Computed values

1. C₁₆H₂Br₂F₁₀N₄ in P-1: r²SCAN+rVV10 shifted to the HSE06 gap direct optical absorption onset E_onset at 1 μm⁻¹ 2.78 eV, theoretical onset–gap separation (E_onset − E_gap) 0.03 eV, direct optical absorption onset E_onset at 10 μm⁻¹ 2.79 eV, direct absorption coefficient at 589 nm 0.00 per μm, ideal solar conversion efficiency of a 0.5 micron thick PV cell without phonon-assisted absorption 7.3 %